r2SCAN meta-GGA run on CsCuF3 (C2/c) (remark: the magnetic order is undecided) finished: magnetic moment per atom = 0.20 Bohr magnetons per atom
r2SCAN+D4 run on SbAs₃TeS₅ (No. 4) finished: magnetic moment per atom = 0.00 Bohr magnetons per atom
DFT (PBE) run on BaHo₂NiO₅ (No. 71) (remark: 4f moments left out) finished: magnetic moment per atom = 0.00 Bohr magnetons per atom
r2SCAN+rVV10 run on Mg(NO3)2 (Pa-3) finished: magnetic moment per atom = 0.00 Bohr magnetons per atom
r2SCAN meta-GGA run on TiV₂Mn₂ (No. 129) finished: magnetic moment per atom = 0.00 Bohr magnetons per atom
HSE06+D3 run on ZnSn₂F₆ (No. 146) finished: magnetic moment per atom = 0.00 Bohr magnetons per atom
r2SCAN meta-GGA run on Cs₂ZnSn (No. 63) finished: magnetic moment per atom = 0.00 Bohr magnetons per atom
DFT (PBE) run on LiNiB (No. 70) finished: magnetic moment per atom = 0.00 Bohr magnetons per atom
vdW-DF-cx run on La₂PoI₂ (No. 164) finished: magnetic moment per atom = 0.00 Bohr magnetons per atom
r2SCANh run on TlSr2TaO6 (C2/m) finished: magnetic moment per atom = 0.00 Bohr magnetons per atom
r2SCAN+rVV10 run on double perovskite Bi₂FeCrO₆ finished: magnetic moment per atom = 0.20 Bohr magnetons per atom
r2SCAN+U+rVV10 run on HgFeI₄ (No. 23) finished: magnetic moment per atom = 0.00 Bohr magnetons per atom
DFT (PBEsol) run on ThIr2Si2 (I4/mmm) finished: magnetic moment per atom = 0.00 Bohr magnetons per atom
r2SCAN meta-GGA run on LuScPt₂In (No. 127) finished: magnetic moment per atom = 0.00 Bohr magnetons per atom
r2SCAN+U run on Ac₂Ni₂O₅ (No. 55) finished: magnetic moment per atom = 0.00 Bohr magnetons per atom
r2SCAN+U run on Cr₇O₁₂ (No. 161) finished: magnetic moment per atom = 0.95 Bohr magnetons per atom